KScP2O7 (P21/c) by r²SCAN => shear modulus 32 GPa, Young's modulus 78 GPa
MgHgSn2P4 (I-4) by r²SCAN => shear modulus 31 GPa, Young's modulus 79 GPa